Computed values

Sc4RhCo2Mg in R-3m was studied in PET-OMat-S (machine-learned potential), where its isotropic shear modulus μ (Hill approximation) equals 40.49 GPa, its Young's modulus E in the Hill approximation equals 106.1 GPa, its elastic stiffness c11 equals 143.8 GPa, its elastic stiffness c12 equals 73.00 GPa, its elastic stiffness c13 equals 67.35 GPa and its elastic stiffness c33 equals 138.3 GPa.

MnIrCoAl in P4/nmm (+1.6% [001] uniaxial strain) was studied in PET-OMat-S (machine-learned potential), where its volume per atom equals 13.0 A^3/atom.

FeCo2Zn in Fm-3m was studied in r2SCAN, where its net magnetic moment μ equals 1.38 μB/atom.

Ce2Co2SnGeH2 in P4mm was studied in PBEsol+SOC, where its calculated band-gap energy equals 0.00 eV.

filled β-cristobalite-type CsTaN2 in Fd-3m was studied in LDA, where its volume per atom equals 21.4 A^3/atom.

Hf4Pt3Au in Pm was studied in SevenNet-l3i5 (machine-learned potential), where its volume per atom equals 19.1 A^3/atom.

Within PBEsol, CaAgBi in P6_3mc (at 4 GPa) is found to have a volume per atom of 24.0 A^3/atom.

TiCo in Pm-3m (+2% biaxial strain in the (110) plane) was studied in r2SCAN, where its DOS within ~0.2 eV of E_F equals 0.575 states/eV per atom, its average band velocity magnitude at E_F equals 4.288 10⁵ m/s, its spin polarization ratio near the Fermi energy equals 67.55 % and its highest spin magnetic moment among all atomic sites equals 1.445 μB.

Within MN12-SX, K2MgCl2I2 in I4/mmm (at 2 GPa) is found to have a calculated band-gap energy of 5.09 eV.

Cd4MgSTe4 in R3m was studied in OFR2, where its electron effective mass equals 0.12 m_0.

Within r2SCAN, Pb3Hg2S4Te in Imm2 is found to have a volume per atom of 33.6 A^3/atom.

Within SevenNet-l3i5 (machine-learned potential), Ni2Cu3 in Immm is found to have a bulk modulus B_0 of 184 GPa.

Within PET-OMat-S (machine-learned potential), HfPdMn in I4mm is found to have a volume per atom of 16.7 A^3/atom.

Nb2WSi3C6 in P3m1 (+2% [1-100] uniaxial strain) was studied in v2-sregTM, where its DOS within ~0.4 eV of E_F equals 0.276 states/eV per atom.

Within SCAN, bcc Nb is found to have a DOS within ~0.2 eV of E_F of 1.488 states/eV per atom and an average band velocity magnitude at E_F of 5.758 10⁵ m/s.

SrFe2O6 in P6_3/mcm was studied in N12 (remark: not the ground state), where its elastic stiffness c44 equals 36.60 GPa, its highest spin magnetic moment among all atomic sites equals 2.028 μB, its isotropic Poisson ratio (VRH) equals 0.324, its aggregate compressional wave velocity V_P equals 6.174 km/s, its speed of sound (shear waves, polycrystal) equals 3.152 km/s and its θ_D^el equals 456.5 K.

CaAl2P2 in P6_3/mmc was studied in MACE-MPA-0 (machine-learned potential), where its elastic stiffness c44 equals 43.20 GPa, its isotropic Poisson ratio (VRH) equals 0.237, its aggregate compressional wave velocity V_P equals 7.319 km/s, its speed of sound (shear waves, polycrystal) equals 4.294 km/s and its θ_D^el equals 510.4 K.

Rb3CrTe4 in I-43m (-0.5% biaxial strain in the (001) plane) was studied in PBEsol, where its volume per atom equals 39.1 A^3/atom.

Cd3Hg3TeS3Se2 in Cm was studied in Stillinger-Weber (force field), where its bulk modulus B_0 equals 56 GPa.

Ti4O5 in I4/m (+2% biaxial strain in the (001) plane) was studied in HSE12s, where its DOS within ~0.2 eV of E_F equals 0.231 states/eV per atom, its energy relative to the unstrained structure equals 11.52 meV/atom and its average in-plane stress (tensile positive) equals 8.983 GPa.

Within HSE06, La3YLu2O9 in P3m1 (+1% [0001] uniaxial strain) is found to have a calculated band-gap energy of 5.35 eV.

Within SCAN, Sr8InN4 in R-3m (remark: doubtful: it includes the strain energy of another functional's geometry) is found to have an E_form of -0.64 eV per atom.

Sc2PdAl4Ge2 in I4/mmm was studied in PET-OMat-S (machine-learned potential), where its E_form equals -0.58 eV per atom.

Within HSE06, Lu2SbBi in R-3m is found to have a calculated band-gap energy of 0.00 eV.